Calculated properties

Formula  System  Method  Substitution energy [eV]
Ni3Ti-type TiPt3  Cd substitutional on Ti (site 2 of 2), 1 in 8  DFT-HSE06  2.49